Computed values

PBE0-D3(BJ)/SMD//B3LYP-D4 predicts that the aqueous oxidation of the Ge-Ge bond of GeHF2-GeH3 (a cluster model of germanium) by peracetic acid (3 further explicit waters, etchant at 1 mol/L, multistep oxidation) (remark: this method missed its lab check; in ωB97M-V/SMD it lies below a neighboring minimum, so is no barrier from that side) has a free energy of TS1 (Ge–O formation with H transfer) relative to the isolated reactants at 25 °C of 29.2 kJ/mol.
ωB97M-V/SMD//B3LYP-D4 gives aq. H2O2 oxidation of SiH(GeH3)(OH)-GeH3 (Si-Ge bond, SiGe cluster model) (3 more waters included explicitly, 1 mol dm⁻³ etchant, oxidation proceeds stepwise) (remark: this method missed its lab check; in ωB97M-V/SMD it lies below a neighboring minimum, so is no barrier from that side) a free energy of TS1 (Si–O formation with H transfer) relative to the isolated reactants at 25 °C of 73.2 kJ/mol and a Gibbs free energy change from the isolated reactants to the second transition state (hydrogen transfer) at 25 °C of 73.6 kJ/mol.
ωB97M-V/SMD//B3LYP-D4 predicts that the aqueous cleavage of the Si-N bond of Si(NH2)F2-NH2 (a cluster model of silicon nitride) by acid hydrolysis with H3O⁺ (3 further explicit waters, etchant at 1 mol/L, associative path) (remark: this method missed its lab check; no saddle was found, so a constrained structure stands in for it; in ωB97M-V/SMD it lies below a neighboring minimum, so is no barrier from that side) has a Gibbs free energy of the first transition state (Si-O bond formation) relative to the separated reactants at 25 °C of 28.3 kJ/mol.
ωB97M-V/C-PCM//B3LYP-D4 predicts that aqueous-phase Si–Cl bond breaking by F⁻ attack on a Si(SiH3)3–Cl cluster representing silicon after halogen etching (associative pathway, 3 additional explicit waters, etchant concentration 1 mol/L) (remark: this method missed its lab check; no saddle was found, so a constrained structure stands in for it; in ωB97M-V/SMD it lies below a neighboring minimum, so is no barrier from that side) has a Gibbs free energy of the first transition state (Si-F bond formation) relative to the separated reactants at 25 °C of 34.8 kJ/mol.
LC-ωPBE-D3(BJ)/SMD//B3LYP-D4 gives neutral aqueous hydrolysis of the Si–O linkage in a Si(NHSiH3)2(OH)-OSiH3 cluster representing silicon oxynitride (model with 3 extra explicit waters, reacting associatively in pure water) (remark: this method missed its lab check; in ωB97M-V/SMD it lies below a neighboring minimum, so is no barrier from that side) a ΔG‡(TS1) relative to separated reactants (Si–O formation + 2 H transfers, 25 °C) of 80.9 kJ/mol and a Gibbs energy of the Si–O cleavage/H-transfer transition state TS2 at 25 °C relative to the reactants at infinite separation of 81.8 kJ/mol.
PBE0-D3(BJ)/SMD//B3LYP-D4 gives the reaction of aqueous HF plus H3O⁺ that breaks the Ge–N bond in a Ge(OH)3-NH2 cluster representing the oxidized surface of germanium nitride (associative reaction path, 1 M etchant as a preformed complex, 3 added explicit waters) (remark: this method missed its lab check; in ωB97M-V/SMD it lies below a neighboring minimum, so is no barrier from that side) a free energy of TS1 (Ge–F formation with H transfer) relative to the isolated reactants at 25 °C of -14.5 kJ/mol.
r²SCAN-D4/SMD//B3LYP-D4 gives the reaction of the OH⁻ anion with GeHF2–SiH3 (model compound for SiGe) that cleaves the Ge–Si linkage in water (associative pathway, 3 additional explicit waters, etchant concentration 1 mol/L) (remark: this method missed its lab check; no saddle was found, so a constrained structure stands in for it; in ωB97M-V/SMD it lies below a neighboring minimum, so is no barrier from that side) a Gibbs free energy of the first transition state (Ge-O bond formation) relative to the separated reactants at 25 °C of 28.8 kJ/mol.
ωB97M-V/SMD//B3LYP-D4 gives the aqueous Si(OSiH3)F2-OSiH3 + H3PO4 reaction (Si–O cleavage, SiO2 cluster model) (associative pathway, 3 additional explicit waters, etchant concentration 1 mol/L) (remark: this method missed its lab check; in ωB97M-V/SMD it lies below a neighboring minimum, so is no barrier from that side) a Gibbs free energy of the first transition state (Si-O bond formation) relative to the separated reactants at 25 °C of 24.5 kJ/mol and a ΔG(TS2, 2 H transfers) vs. separated reactants at 25 °C of 53.2 kJ/mol.
DLPNO-CCSD(T)/CBS//B3LYP-D4 plus ωB97M-V/SMD solvation predicts that Si–Cl bond cleavage in SiH3-Cl by H2O in aqueous solution (model with 3 extra explicit waters, reacting associatively in pure water) (remark: this method missed its lab check; no saddle was found, so a constrained structure stands in for it) has a Gibbs free energy of the first transition state (Si-O bond formation) relative to the separated reactants at 25 °C of 22.0 kJ/mol.
LC-ωPBE-D3(BJ)/SMD//B3LYP-D4 predicts that aq. H2O2 oxidation of SiH2(OH)-Ge(GeH3)3 (Si-Ge bond, SiGe cluster model) (3 more waters included explicitly, 1 mol dm⁻³ etchant, oxidation proceeds stepwise) (remark: this method missed its lab check; in ωB97M-V/SMD it lies below a neighboring minimum, so is no barrier from that side) has a ΔG‡(TS1) relative to separated reactants (Si–O formation + 2 H transfers, 25 °C) of 75.4 kJ/mol and a ΔG(TS2, 2 H transfers) vs. separated reactants at 25 °C of 73.1 kJ/mol.
r²SCAN-D4/SMD//B3LYP-D4 gives the aqueous cleavage of the Ge-H bond of GeH(GeH3)2-H (a cluster model of germanium) by OH⁻ with N(CH3)4⁺ (3 more waters included explicitly, 1 mol dm⁻³ etchant with its components already associated, proceeds directly with no adduct) (remark: this method missed its lab check; no saddle was found, so a constrained structure stands in for it) a TS1 Gibbs energy minus the sum of the isolated reactant Gibbs energies (Ge-O formation, Ge-H scission, T = 25 °C) of 116.7 kJ/mol.
PBE0-D3(BJ)/SMD//B3LYP-D4 gives aqueous Si–Si hydrolysis of the silicon model cluster Si(OH)3–SiH3 (1 further explicit water, in pure water, associative path) (remark: this method missed its lab check; in ωB97M-V/SMD it lies below a neighboring minimum, so is no barrier from that side) a Gibbs free energy of the first transition state (Si-O bond formation) relative to the separated reactants at 25 °C of 68.0 kJ/mol.
PBE0-D3(BJ)/SMD//B3LYP-D4 gives the aqueous cleavage of the Ge-H bond of GeH(GeH3)F-H (a cluster model of germanium) by water (3 further explicit waters, in pure water, associative path) (remark: this method missed its lab check; no saddle was found, so a constrained structure stands in for it) a Gibbs free energy of the first transition state (Ge-O bond formation) relative to the separated reactants at 25 °C of 24.4 kJ/mol.
DLPNO-CCSD(T)/CBS//B3LYP-D4 plus ωB97M-V/SMD solvation gives the rupture of the Si–Cl bond in SiH3-Cl by hydrolysis in aqueous medium with HF as promoter (associative pathway, 3 additional explicit waters, etchant concentration 1 mol/L) (remark: this method missed its lab check; no saddle was found, so a constrained structure stands in for it) a Gibbs free energy of the first transition state (Si-O bond formation) relative to the separated reactants at 25 °C of 30.1 kJ/mol.
ωB97M-V/C-PCM//B3LYP-D4 gives aq. H2O2 oxidation of GaCl2(H2O)-PH2 (Ga-P bond, GaP cluster model) (3 more waters included explicitly, 1 mol dm⁻³ etchant, oxidation proceeds stepwise) (remark: this method missed its lab check; probably too high, as this functional overestimates saddles with a long O-O bond; includes the metal's uptake of water; the metal may hold too few waters) a Gibbs energy of the first transition state relative to the separated reactants (P-O forms, O-O breaks and H transfer, 25 °C) of 99.1 kJ/mol.
ωB97M-V/SMD//B3LYP-D4 predicts that H3O⁺-promoted P–O hydrolysis of the PSG cluster model PO(OH)2-OPO(OH)2 in water (associative pathway, 3 additional explicit waters, etchant concentration 1 mol/L) (remark: this method missed its lab check; in ωB97M-V/SMD it lies below a neighboring minimum, so is no barrier from that side; probably too high, as the hydronium must stay beside the bond) has a free energy of TS1 (P–O formation with H transfer) relative to the isolated reactants at 25 °C of 72.8 kJ/mol.